HSE06 gives Mg on Hf's site next to Sr on Hf's site in HfO2 (Pca21) (remark: the host may rearrange around Mg_Hf–Sr_Hf(0); the host may rearrange around Mg_Hf(0)) a binding energy Eb (positive means attraction) for neutral pair from neutral constituents of 1.86 eV.